First-principles data

Co4FePd (#8) was studied in DFT (r2SCAN) (remark: doubtful: it includes the strain energy of another functional's geometry), where its energy of mixing from FeCo5 and FePd5 in the Cm structure equals 39.25 meV/atom.